Computed values

When Sc substituting for Si at the 90° Si-core basal Shockley partial in silicon carbide (space group P63mc) (4H polytype, Burgers vector 1/3⟨1-100⟩, line along ⟨11-20⟩, glide plane (0001), core structure: glide set, with the double-period reconstruction, one defect per 12.3 Å of line) is calculated with r2SCAN (remark: this method missed its lab check in Si), the Eb to the dislocation (Eb > 0 attractive), EF − E_VBM = 0.48 eV is 2.83 eV and the Eb to the dislocation (Eb > 0 attractive), EF − E_VBM = 2.4 eV is 1.48 eV. When substitutional Re on the Si site at a perfect 60° dislocation in silicon (space group Fd-3m) (Burgers vector 1/2⟨110⟩, line along ⟨110⟩, glide plane (111), core structure: glide set, with a 5/7 ring and its core atoms paired along the line, one defect per 15.4 Å of line) is calculated with HSE06 on r2SCAN geometries (remark: the same calculation in r2SCAN missed its lab check), the Eb to the dislocation (Eb > 0 attractive), EF − E_VBM = 0.23 eV is 1.16 eV and the Eb to the dislocation (Eb > 0 attractive), EF − E_VBM = 0.73 eV is 1.17 eV.